We ran r2SCAN on tetragonal LiSiBO₄ in I4̄ and found that its theoretical density is 2.77 g/cm^3, its energy relative to competing phases is -8 meV/atom and its cohesive energy of the solid is 6.17 eV atom⁻¹.
In experiments on SiSeS (phase not stated), the density is 2.67 g/cm³ (orthorhombic, shock-synthesised, X-ray density). When monoclinic SiSeS in P2₁/c is calculated with vdW-DF3-opt2, the theoretical density is 3.14 g/cm^3 and the energy relative to competing phases is 8 meV/atom.
We ran r2SCAN on LiBeBO3 in P-1 and found that its theoretical density is 2.46 g/cm^3, its energy relative to competing phases is 10 meV/atom and its cohesive energy of the solid is 6.04 eV atom⁻¹.
When tetragonal LiSbS in P4/nmm is calculated with r²SCAN+rVV10, the theoretical density is 3.93 g/cm^3, the energy relative to competing phases is 39 meV/atom, the cohesive energy of the solid is 3.32 eV atom⁻¹ and the DOS at the Fermi level is 0.08 per eV per atom.